1. BaZnSbF [P4/nmm, No. 129]: r²SCAN electrons per atom (filled shells, Sb 5p) 4.7, band centre from the Fermi level (filled shells, Sb 5p) -2.27 eV, electrons per atom (filled shells, F 2p) 5.7, band centre from the Fermi level (filled shells, F 2p) -6.01 eV
2. Re2O5(SO4)2 [Pba2]: r²SCAN+rVV10 electrons per atom (filled shells, Re 5d) 3.9, band centre from the valence band top (filled shells, Re 5d) -4.75 eV, electrons per atom (filled shells, S 3p) 1.2, band centre from the valence band top (filled shells, S 3p) -6.00 eV, electrons per atom (filled shells, O 2p) 4.7, band centre from the valence band top (filled shells, O 2p) -2.73 eV
3. C$_2$H$_8$NO$_2$P [P2$_1$/c, No. 14]: r²SCAN+rVV10 electrons per atom (filled shells, O 2p) 5.0, band centre from the valence band top (filled shells, O 2p) -2.03 eV, electrons per atom (filled shells, N 2p) 4.0, band centre from the valence band top (filled shells, N 2p) -6.69 eV
4. CsLi$_2$Cd$_2$Cl$_7$ [I4/mmm, No. 139]: r²SCAN+rVV10 electrons per atom (filled shells, Cs 5p) 6.0, band centre from the valence band top (filled shells, Cs 5p) -5.90 eV, electrons per atom (filled shells, Cd 4d) 10, band centre from the valence band top (filled shells, Cd 4d) -6.64 eV, electrons per atom (filled shells, Cl 3p) 5.7, band centre from the valence band top (filled shells, Cl 3p) -1.36 eV
5. Pt$_2$VGa [P4/mmm, No. 123]: r²SCAN electrons per atom (filled shells, Ga 4p) 2.3, band centre from the Fermi level (filled shells, Ga 4p) -5.55 eV
6. SbP2O6F2 [P-3]: r²SCAN+rVV10 electrons per atom (filled shells, O 2p) 4.9, band centre from the valence band top (filled shells, O 2p) -5.06 eV, electrons per atom (filled shells, F 2p) 5.5, band centre from the valence band top (filled shells, F 2p) -7.04 eV
7. Ag$_5$Zn$_6$Al [C2/m, No. 12]: r²SCAN electrons per atom (filled shells, Ag 4d) 9.8, band centre from the Fermi level (filled shells, Ag 4d) -5.52 eV, electrons per atom (filled shells, Zn 3d) 10, band centre from the Fermi level (filled shells, Zn 3d) -7.88 eV, electrons per atom (filled shells, Al 3p) 3.2, band centre from the Fermi level (filled shells, Al 3p) -3.92 eV
8. Zr$_2$CN [C2/c, No. 15]: r²SCAN electrons per atom (filled shells, Zr 4d) 2.6, band centre from the Fermi level (filled shells, Zr 4d) -3.99 eV, electrons per atom (filled shells, C 2p) 3.4, band centre from the Fermi level (filled shells, C 2p) -3.41 eV, electrons per atom (filled shells, N 2p) 4.2, band centre from the Fermi level (filled shells, N 2p) -4.77 eV
9. Sc$_3$RhInGa$_2$Ge$_2$ [Amm2, No. 38]: r²SCAN electrons per atom (filled shells, Sc 3d) 1.9, band centre from the Fermi level (filled shells, Sc 3d) -2.35 eV, electrons per atom (filled shells, Rh 4d) 8.4, band centre from the Fermi level (filled shells, Rh 4d) -3.10 eV, electrons per atom (filled shells, In 5s) 1.0, band centre from the Fermi level (filled shells, In 5s) -6.96 eV
10. InV$_3$O$_8$ [P1, No. 1]: r²SCAN+U electrons per atom (filled shells, O 2p) 4.8, band centre from the valence band top (filled shells, O 2p) -4.05 eV
11. YCu$_3$Pt$_4$O$_{12}$ [Im-3, No. 204]: r²SCAN+U electrons per atom (filled shells, Y 4d) 1.1, band centre from the Fermi level (filled shells, Y 4d) -5.13 eV, electrons per atom (filled shells, Cu 3d) 9.3, band centre from the Fermi level (filled shells, Cu 3d) -4.62 eV, electrons per atom (filled shells, Pt 5d) 7.7, band centre from the Fermi level (filled shells, Pt 5d) -4.96 eV
12. La$_6$Pd$_2$Ga [Immm, No. 71]: r²SCAN electrons per atom (filled shells, La 5d) 2.2, band centre from the Fermi level (filled shells, La 5d) -1.49 eV, electrons per atom (filled shells, La 4f) 0.1, band centre from the Fermi level (filled shells, La 4f) -1.51 eV, electrons per atom (filled shells, Pd 4d) 9.1, band centre from the Fermi level (filled shells, Pd 4d) -3.68 eV